Calculated properties

* PtNi$_{7}$ (space group Fm$\bar{3}$m): LDA (VWN) density of states within about 0.2 eV of the Fermi energy 1.685 states/eV per atom, electron spin polarization in an energy window around E$_{F}$ -74.16 %, highest spin magnetic moment among all atomic sites 0.772 Bohr magnetons
* LaZrNi$_{2}$Ge$_{2}$ (space group P$\bar{3}$m1): DFT-PBEsol formation energy from the elements -0.81 eV per atom